Task: estimate the ωB97X-D3(BJ) result for gaseous VOBr3⁺ (doublet, cation of: tribromooxovanadium).
Answer: largest angle subtended at V by Br and O 112 deg

Q: What does DFT (LDA) give for a SrTiO3/BaZrO3 superlattice (perovskite structure, (001) orientation) (2 and 2 cation planes in turn, stress-free, space group Pc, pseudocubic axes a ≤ b, single domain at 0 K and fixed strain) (remark: the same calculation in r2SCAN+rVV10 missed its lab check; the cell is polar, so this may be a frozen ferroelectric's response; omits the quantum motion that keeps real SrTiO3 non-polar)?
A: The minimum eigenvalue of the total (electronic + ionic) dielectric tensor is 28.9, the intermediate principal static relative permittivity is 39.2 and the maximum principal static relative permittivity is 49.7.

Task: estimate the r2SCAN+rVV10 result for RuAl(110) slab, initially bare, with H surface coverage of 1.0 atoms per square nanometre (cell area 1.00 nm²) (remark: r2SCAN+rVV10's magnetism here may be an artefact).
Answer: mean net atomic charge (Bader) of added H with 2 Ru neighbors -0.39 e and average H–Ru distance for added H with 2 bonded Ru neighbours 1.793 Å

Q: What does LAK on r2SCAN geometries give for an In atom (bonded to 5 O and 1 H; to 5 O without the defect; 2.03 Å from the defect) at interstitial H (charge -1; as H on metal; nearest metals Ga at 1.8 Å, In at 2.0 Å, Zn at 2.5 Å, In at 3.1 Å and Ga at 3.2 Å) in amorphous 2:1:1 indium-gallium-zinc oxide (remark: such values missed their lab check, which had only other elements; a learned potential made the glass; usually not the lowest form at this charge)?
A: The nuclear quadrupole interaction constant C_Q(¹¹⁵In) is 104 MHz.

Q: What does r2SCAN+rVV10 give for the band of the bend of SiH bonded to three Si (2 modes per cell) at the reacting site before the step SbH3(g) → SbH2* + H* (at two bonded surface atoms (bare Si and bare Si)) on otherwise H-covered Si(110) (1.3 nm² cell) (remark: not checked against measurements; this method's intensities are noisy on Si and Ge, and weak ones by twofold or more)?
A: The infrared intensity I_⊥ (per cell, field perpendicular to the surface plane) is 1.5 km/mol.

Task: estimate the HSE06-D3(BJ)//r2SCAN+rVV10 result for the reaction O-H* + Hf(MeCp)2Me2 → O-Hf(MeCp)Me2* + MeCpH (Hf(MeCp)2Me2 = dimethylbis(methylcyclopentadienyl)hafnium) on amorphous TiO2 with 4.1 OH per nm² (1.46 nm² cell) (remark: r2SCAN+rVV10 missed its lab check on barriers; one patch of a glass that a learned potential made).
Answer: activation energy from the adsorbed state 1.17 eV and apparent barrier (transition state vs. separated reactants) -0.35 eV

Q: What does DFT-r2SCAN give for interstitial O near the Si(001)/HfO2 interface (3.5 Å into the Si from interface 1, the upper (001) face of Si against HfO2, bonded to 2 Si at charge 0, Fermi level at the VBM of Si, against O2 molecules) (remark: one site in one model; not converged with the cell's size; not checked against measurements)?
A: The E_form(q = 0) is -3.20 eV.

Task: estimate the DFT-r2SCAN result for Pca2_1 Hf0.5Zr0.5O2:Al with 6.25% Al on the cation sublattice and 1.56% compensating plus 3.12% uncompensated V_O on the O sublattice (fully relaxed, single Hf15Zr15Al2O61 SQS) (remark: not checked against measurements; uncertain, as one strain is very soft).
Answer: Hill average of the bulk modulus, K_H 189 GPa and isotropic aggregate shear modulus, (G_V + G_R)/2 85 GPa